Calculated properties

YP5O14 (space group P1); r2SCAN shifted to the HSE06 gap; long-wavelength refractive index: 1.60; optical permittivity ε_opt: 2.56; RI at 589 nm: 1.61; Δn(λ → ∞): 0.018; refractive-index anisotropy at 589 nm: 0.019; Abbe value: 79
orthorhombic DyHoMgS₄ (space group #74); r2SCAN shifted to the HSE06 gap; long-wavelength refractive index: 2.25; optical permittivity ε_opt: 5.06; RI at 589 nm: 2.36; Δn(λ → ∞): 0.000; refractive-index anisotropy at 589 nm: 0.001; photon energy hν at the 1 per micron onset of direct absorption: 3.48 eV
tetragonal RbNaZn₂F₆ (space group #123); r2SCAN shifted to the HSE06 gap; long-wavelength refractive index: 1.47; optical permittivity ε_opt: 2.15; RI at 589 nm: 1.47; Δn(λ → ∞): 0.000; refractive-index anisotropy at 589 nm: 0.000; Abbe value: 93
triclinic C₈H₈O₂ (space group #2); r2SCAN+rVV10 shifted to the HSE06 gap; long-wavelength refractive index: 1.78; optical permittivity ε_opt: 3.15; RI at 589 nm: 1.83; Δn(λ → ∞): 0.466; refractive-index anisotropy at 589 nm: 0.537; Abbe value: 19
LiSrCuF6 (space group P312); r2SCAN shifted to the HSE06 gap; long-wavelength refractive index: 1.54; optical permittivity ε_opt: 2.36; RI at 589 nm: 1.57; Δn(λ → ∞): 0.006; refractive-index anisotropy at 589 nm: 0.008; Abbe value: 26
SrY2Te4 (space group P2/m); r2SCAN+rVV10 shifted to the HSE06 gap; long-wavelength refractive index: 2.63; optical permittivity ε_opt: 6.94; RI at 589 nm: 3.04; Δn(λ → ∞): 0.159; refractive-index anisotropy at 589 nm: 0.359; photon energy hν at the 1 per micron onset of direct absorption: 2.52 eV
Sm6WO12 (space group R-3); r2SCAN shifted to the HSE06 gap; long-wavelength refractive index: 2.04; optical permittivity ε_opt: 4.16; RI at 589 nm: 2.09; Δn(λ → ∞): 0.040; refractive-index anisotropy at 589 nm: 0.043; Abbe value: 30
tetragonal Ag₂BeSnS₄ (space group #82); r2SCAN shifted to the HSE06 gap; long-wavelength refractive index: 2.51; optical permittivity ε_opt: 6.30; RI at 589 nm: 2.80; Δn(λ → ∞): 0.034; refractive-index anisotropy at 589 nm: 0.064; photon energy hν at the 1 per micron onset of direct absorption: 2.18 eV